DFT results

According to PBEsol, C$_{4}$Mg$_{3}$N$_{8}$Zn in R$\bar{3}$m has a formation enthalpy of -0.50 eV atom⁻¹.
At the PBEsol level, Co$_{2}$Cu$_{2}$Ni$_{3}$ in I4mm shows a formation enthalpy of 0.03 eV atom⁻¹.
According to r²SCAN+SOC, Mg3La3Ir2Au in P-62m (remark: doubtful: it includes the strain energy of another functional's geometry) has a formation enthalpy of -0.67 eV atom⁻¹.
According to HSE06, CuF$_{2}$SSb in Cmcm has a formation enthalpy of -1.30 eV atom⁻¹.
At the HSE06 level, Ca2Ni3O8 in C2/m shows a formation enthalpy of -1.51 eV atom⁻¹.
At the LDA level, Pt$_{3}$S$_{4}$Se$_{4}$Sn in P$\bar{3}$m1 (remark: doubtful: it includes the strain energy of another functional's geometry) shows a formation enthalpy of -0.42 eV atom⁻¹.
At the SG4 level, MoPdSe4 in P21/c shows a formation enthalpy of -0.32 eV atom⁻¹.
According to PET-OMat-S (machine-learned potential), Al$_{8}$CoRhRu$_{6}$ in Cmmm has a formation enthalpy of -0.69 eV atom⁻¹.
According to PET-OMAD-S (machine-learned potential), Cu$_{4}$Pt$_{3}$ in C2/m has a formation enthalpy of -0.11 eV atom⁻¹.
At the r²SCAN-L level, Ge$_{6}$Mo$_{2}$Ti in C222 (remark: doubtful: it includes the strain energy of another functional's geometry) shows a formation enthalpy of -0.12 eV atom⁻¹.
According to PET-OMat-S (machine-learned potential), Mg4SnTe2Se3 in Cm has a formation enthalpy of -0.89 eV atom⁻¹.
At the r²SCAN level, Cl$_{6}$Fr$_{2}$Te in Fm$\bar{3}$m shows a formation enthalpy of -1.50 eV atom⁻¹.
According to AM05, CuMnNiGeO₆ in R3 (remark: not the ground state; doubtful: it includes the strain energy of another functional's geometry) has a formation enthalpy of -1.23 eV atom⁻¹.
According to PET-OMat-S (machine-learned potential), CoRh in P3m1 has a formation enthalpy of 0.06 eV atom⁻¹.
According to PBEsol, Co$_{2}$CuFeGe$_{8}$La$_{4}$ in Cm has a formation enthalpy of -0.70 eV atom⁻¹.
According to rev-vdW-DF2, PtS$_{6}$Sn$_{2}$ in C2/m has a formation enthalpy of -0.53 eV atom⁻¹.